First-principles data

Formula & Symmetry & System & Theory & Remark & WF [eV] \\
\hline
barium manganese iron phosphide BaMnFeP$_{2}$ & - & film with its surfaces parallel to the (100) planes, about 8 Å thick & r2SCAN meta-GGA & doubtful & 3.5 \\
cubic intermetallic TiPtCuAl(110) slab & F$\bar{4}$3m, #216 & 10.8 Å film & r2SCAN+SOC & - & 4.4 \\